Simulation summary

* Ag3InGa9 (space group C2/m): DFT-r2SCAN ⟨q_Bader⟩(Ag) -0.24 e, ⟨q_Bader⟩(In) 0.32 e, ⟨q_Bader⟩(Ga) 0.04 e